First-principles data

crystal, case, theory, remark, result
Mo on the Ti site at the (131) twin boundary in C54 TiSi2, "area per solute 0.73 nm², axis convention a < b < c", DFT-r2SCAN, not checked against measurements, "solute binding energy at the most stable site relative to a substitutional site in bulk TiSi2, negative if bound 0.07 eV"
ruthenium substituted on a Ti site at the CSL interface between C54-type TiSi2(001) and Si-terminated 3C-SiC(111), "replacing Ti 3.4 Å from the interface plane, one solute atom every 0.59 nm², surface cells coinciding 3:7, rotation angle 10.7°, SiC strained 1.6%/1%, a-shortest, c-longest axis setting", DFT-r2SCAN, "not checked against measurements; an idealized interface, with no sites tried inside the SiC", "bulk-to-segregation-site energy difference for the solute, substitutional in bulk TiSi2 as reference (negative = exothermic segregation) -0.51 eV"